Calculated properties

orthorhombic Ti₄BeN₂ [#63] | PBEsol | net moment 0.00 μB/atom
rhombohedral Rb₂TiW₃O₁₂ [#166] | r2SCAN | net moment 0.00 μB/atom
rhombohedral Mg₂FeAlTi₂(PO₄)₆ [#146] | r2SCAN+U (remark: the magnetic order is undecided) | net moment 0.14 μB/atom
CuThSe [P4/nmm] | r2SCAN (remark: the magnetic order is undecided) | net moment 0.15 μB/atom
monoclinic Cu₁₆Zn₈Sn₇NbS₃₂ [#8] | r2SCANh (remark: the magnetic order is undecided) | net moment 0.02 μB/atom
tetragonal CaBeO₂ [#122] | HSE06 | net moment 0.00 μB/atom
ScPd3Au2 [Cmmm] | r2SCAN | net moment 0.00 μB/atom
rhombohedral PbZn₁₅Ti₁₆O₄₈ [#146] | r2SCANh | net moment 0.00 μB/atom
orthorhombic Y₂Rh₃Al₉ [#63] | r2SCAN | net moment 0.00 μB/atom
monoclinic La₅Bi₂O₁₂ [#12] | r2SCAN | net moment 0.00 μB/atom
rhombohedral HoH₂I [#166] | r2SCAN+rVV10 (remark: 4f moments left out) | net moment 0.00 μB/atom
orthorhombic La₂AlGe₂ [#71] | r2SCAN+rVV10 | net moment 0.12 μB/atom
triclinic In₂Ir₂O₇(OH) [#1] | r2SCAN (remark: the magnetic order is undecided) | net moment 0.00 μB/atom
triclinic Ag₁₆InAl₁₅Se₈S₂₄ [#1] | r2SCANh | net moment 0.00 μB/atom
orthorhombic ZnNiGeO₄ [#62] | HSE06 | net moment 0.00 μB/atom
monoclinic Lu₃₁ScO₃₂(O₂)₁₆ [#8] | r2SCAN | net moment 0.00 μB/atom